Calculated properties

PBEsol gives the band of the Si-O stretch of OH bonded to Hf and Si (one mode per cell) at the reacting site after the step O-HfCl3* + H2S → O-HfCl2(SH)* + HCl (earlier: HfCl4 binds at O-H and loses Cl as HCl) on α-cristobalite SiO2(101) with a single-silanol density of 4.9 nm⁻² (1.6 nm² cell) (remark: such values missed their lab check in r2SCAN+rVV10; the product may have lower forms) a wave number (harmonic) of 805 cm-1.